Calculated properties

PBEsol+DMFT gives tetragonal Mn2FeAl3 in #123 ([001]–[110] shear strain: +6.75%) a computed band gap of 0.00 eV.